Calculated properties

According to r2SCAN ΔSCF on r2SCAN+rVV10 geometries, an F atom (bonded to 2 Hf of the surface) of reacted SiF4 (split into F3Si (on Hf and O) and F (on Hf)) on bare monoclinic-phase HfO2 (001) substrate (surface coverage 0.95 nm⁻²) (remark: its lab check passed, but had no case like this; the surface is metastable, as it has a lower form; other products may be lower) has a F 1s core-level binding energy (CLBE, from the surface's pre-adsorption vacuum level, aligned to one measured peak) of 690.60 eV.